Calculated properties

According to WC, Au5Sn4(110) surface (I4/m, no. 87) (14.4 Å slab) has a calculated band gap of 0.0 eV.

At the HSEsol level, VNiGe(010) surface (Pnma, no. 62) (7.2 Å slab) shows a calculated band gap of 0.0 eV.

According to HSE06, SrO2 (Immm) has a calculated band gap of 4.3 eV.

At the HSE06 level, MgZn2Te3(010) surface (Cc, no. 9) (6.6 Å slab) shows a calculated band gap of 2.7 eV.

According to r²SCAN+D3(BJ), a sheet of HfSnSSe3 (Pm, no. 6) (N = 3 layers) (remark: doubtful: the gap is so narrow that the bands may be crossed or inverted) has a calculated band gap of 0.0 eV.

At the r²SCAN level, Sc3Cu2(110) surface (P4/mmm, no. 123) (9.1 Å slab) shows a calculated band gap of 0.0 eV.

At the r²SCAN level, TiMn2Pt3 (Cmmm, no. 65) (remark: not the ground state; doubtful) shows a calculated band gap of 0.0 eV.

According to HSE06, InAlPSb (P3m1, no. 156) has a calculated band gap of 0.5 eV.